LaAu2InAl (P4/nmm, #129) was studied in r2SCAN (remark: metallic, and in good metals electrons carry most of the heat), where its bulk over shear modulus equals 3.04, its longitudinal sound speed equals 3.68 km/s, its transverse sound speed equals 1.76 km/s, its mean sound speed equals 1.98 km/s, its Debye temperature equals 209 K and its minimum lattice thermal conductivity equals 0.50 W/(m K).